Computed values

| Compound | Space group | System | experimental value | Functional | Remark | Result |
|---|---|---|---|---|---|---|
| orthorhombic MnCd3Se4 | Pmm2 | - | - | MACE-MPA-0 (machine-learned potential) | - | Debye temperature from elastic constants 174.7 K |
| molybdenum disulfide | - | sheet, +1.6% biaxial strain in its plane | - | DFT-PBEsol | - | valence band maximum below the vacuum level 5.9 eV |
| alpha-TiNBr | Pmmn | -1.5% uniaxial strain along [001] | - | PBE+D3(BJ) | without LO-TO splitting | highest optical phonon frequency at Γ 641 cm⁻¹ |
| Pd2CrNiO4 | P2/m | - | - | optB88-vdW | - | DOS near E_F (about ±0.2 eV) 0.561 states/eV per atom; spin polarisation near the Fermi level 59.28 %; maximum site-projected spin moment 2.425 μB |
| monoclinic SnGe2Si2 | Cm | +1% biaxial strain in the (001) plane | - | DFT-r2SCAN | - | computed lowest direct band-gap energy E_dir 0.735 eV |
| fcc Ca | Fm-3m | - | - | r²SCAN+D3(BJ) | - | DOS near E_F (about ±0.2 eV) 1.182 states/eV per atom; direction-averaged Drude plasma frequency 4.693 eV; ⟨ρλ⟩ (orientational average) 12.50 10⁻¹⁶ Ω m² |
| trigonal MoSSe | P-3m1 | - | - | GFN1-xTB (tight binding) | doubtful: it relaxed to a cell whose proportions differ from the given one's by over 8% | volume 19 Å^3/atom |
| orthorhombic calcium carbonate | Pnma | +0.8% biaxial strain in the (001) plane | - | DFT-PBEsol | doubtful: the differences between the cells may be largely numerical noise or rounding | electron effective mass m* 1.38 m_e |
| Ga5P2As3 | R3m | +2.25% uniaxial strain along [11-20], other dimensions held | - | PBE+D3(BJ) | - | direction-averaged hole mass m_h (harmonic mean) 0.113 m_e |
| orthorhombic Cd2Mg2SSeTe2 | Pmm2 | +1% biaxial strain in the (001) plane, other dimensions held | - | DFT-PBEsol | - | direction-averaged hole mass m_h (harmonic mean) 0.291 m_e |
| rhombohedral AlIn4N2Sb3 | R3m | - | - | DFT-PBEsol | - | enthalpy of formation 0.2 eV/atom |
| trigonal Pt3SSe3Te2 | P3m1 | +1.5% biaxial strain in the (0001) plane, other dimensions held | - | DFT-PBE | - | computed electronic band gap 0.0 eV |
| W3MoO12 | R-3 | +2% biaxial strain in the (11-20) plane | - | DFT-PBE | doubtful | electron effective mass m* 0.24 m_e |
| Ga6NP3Sb2 | P3m1 | on the lattice of Al6NP3Sb2 | - | DFT-r2SCAN | - | ⟨d_NN⟩ 2.325 angstrom; mean radius of the first coordination shell around the gallium site 2.416 angstrom |
| tetragonal SnCs2BrI5 | I4mm | +1.2% biaxial strain in the (001) plane | - | PBE+D3 | - | energy relative to the unstrained structure 0.759 meV/atom; average of the two in-plane principal stresses (tension taken as positive) 0.205 GPa |
| K2CoSe2 | Ibam | spins alternating (010) planes | - | DFT-PBEsol | - | DOS near E_F (about ±0.4 eV) 0.629 states/eV per atom; maximum site-projected spin moment 2.123 μB; relative energy (reference: run with ferromagnetic initial moments) -8.92 meV per Co atom |
| orthorhombic Ga2In2SeTe3 | Fmm2 | -3% biaxial strain in the (100) plane | - | DFT-HSE06 | - | computed electronic band gap 0.3 eV |
| Ru2CoNiSi8 | P2/m | - | - | PET-OMat-S (machine-learned potential) | - | lowest optical phonon frequency at Γ (imaginary shown as negative) -115.5 cm⁻¹ |
| hexagonal Mo2TaCN2 | P-6m2 | - | - | DFT-PBEsol | - | enthalpy of formation -0.8 eV/atom |
| rock-salt tantalum carbide | Fm-3m | - | a = 4.45 Å, density = 14.5 g/cm³ (cubic, 293 K) | DFT-PBE | - | lattice parameter along the a axis 4.475 angstrom; volumetric mass density 14.30 g/cm^3; ⟨d_NN⟩ 2.237 angstrom |
| orthorhombic HfMnInF7 | Cmcm | - | - | PBE+U | - | maximum site-projected spin moment 4.700 μB |
| GeSi3 | P2/m | - | - | PET-OMAD-S (machine-learned potential) | - | Debye temperature from elastic constants 469.2 K |
| orthorhombic VWO4 | Cmmm | - | - | DFT-PBE | not the ground state | DOS near E_F (about ±0.2 eV) 0.418 states/eV per atom; spin polarisation near the Fermi level 43.81 %; maximum site-projected spin moment 1.756 μB |
| PbSrHf2O6 | Amm2 | - | - | SevenNet-l3i5 (machine-learned potential) | without LO-TO splitting | highest optical phonon frequency at Γ 727 cm⁻¹ |